DFT results

Formula	Symmetry	Method	Quadrupole coupling size (Al) [MHz]	Highest NQR line (Al) [MHz]
LaPtAl	Pnma, #62	r2SCAN meta-GGA	4.11	1.16